4H-SiC [P63mc], Al on C's site, 4H polytype, hexagonal (h) C site, charge -1, no free-carrier scattering, 1e20 defects/cm³ by PBEsol (partly with r²SCAN force constants) + T-matrix and Boltzmann transport (remark: the same calculation in r2SCAN missed its lab check on dopants that give free carriers; the defect's scattering is probably a little low; from a small supercell, whose images affect the defect strongly) → lattice thermal conductivity perpendicular to the c axis at 300 K 189 W/(m·K), κph(300 K) along c 174 W/(m·K)
Si (silicon), scandium interstitial (Sc_i), charge +2, spin 1/2, about C3v symmetry, nucleus: Si with 4 Si at 2.33 to 2.35 Å, 4.82 Å from the atom with the most spin by PBEsol on HSE06 geometries → spin-up minus spin-down electron count in the atom's Voronoi cell 0.004 electrons
substitutional N at the O site in orthorhombic Hf0.5Zr0.5O2 between TiN(111) electrodes with an excess of 5.6 O per nm², 6.3×10¹³ defects/cm² in orthorhombic Hf0.5Zr0.5O2, on sites bonded to 2 Hf and 1 Zr, 4.0 Å from the electrode's outermost atomic layer at interface 1 by r2SCAN (remark: one site in one model; not checked against measurements) → E_f(EF,electrode) relative to molecular N2 and molecular O2 2.54 eV
non-crystalline Ga2O3, Ga atom (bonded to 5 O; 2.94 Å from the defect) at an O vacancy holding one H (charge -1; as H on metal; the missing O was bonded to 3 Ga; nearest metals Ga at 1.8 Å, Ga at 1.9 Å, Ga at 2.4 Å, Ga at 3.3 Å and Ga at 3.6 Å) by r2SCAN (remark: not checked against measurements; a learned potential made the glass; metals trap two of the electrons, and in HSE06 such forms are almost never as stable as charge +1; without the cell's charged background, about 0.2 eV higher per unit of positive charge; with the core hole its sign may differ) → initial-state Ga 1s core-level binding energy shift relative to the Ga average in the defect-free film -0.12 eV, Ga 1s binding energy shift in the initial-state approximation, relative to the same atom without the defect 0.08 eV
the reaction Al(N(CH3)2)Cl* → AlCl* + N(CH3)2* on Al/Ir-terminated IrAl(110) by rev-vdW-DF2 → Al-N bond length in the transition state (breaking bond) 2.60 angstrom, absolute value of the transition-state imaginary frequency, frozen slab 177 cm⁻¹, total net Bader charge of the adsorbed species in the TS geometry 0.54 e, ZPE difference between transition state and initial state -0.04 eV
an isolated pair of neutral B and Te atoms, lowest electronic state found, classical scattering by the repulsive part of the potential, by centre-of-mass energy by scalar-relativistic r²SCAN (remark: not checked against measurements) → momentum transfer cross-section σmt at a collision energy of 100 eV 2.80 Å², momentum transfer cross-section σmt at a collision energy of 300 eV 1.54 Å², momentum transfer cross-section σmt at a collision energy of 1000 eV 0.709 Å², momentum transfer cross-section σmt at a collision energy of 3000 eV 0.298 Å²
wurtzite GaN [P63mc], O on N's site next to a vacancy of N, in its lowest form at each charge by r2SCAN (remark: not checked against measurements) → (+1/0) CTL above the VBM 2.00 eV, dε(+1/0)/dP, referenced to the VBM -4 meV/GPa, pressure coefficient of the depth of the (+1/0) charge transition level below the conduction band edge 40 meV/GPa
Ir(111)-(2×2) with 0.25 ML of O in fcc sites, Ir atom (bonded to H and 9 C) of intact adsorbed (1,3-cyclohexadiene)(methylcyclopentadienyl)iridium, at a coverage of 0.98/nm² by PBEsol ΔSCF on r²SCAN+rVV10 geometries (remark: not checked against measurements; less sure for a transition metal in a compound) → core-level Ir 4f7/2 binding-energy shift (relative to Ir bonded to 9 C in gaseous Ir(MeCp)(chd), after adding the adsorbate-free surface's work function) 0.92 eV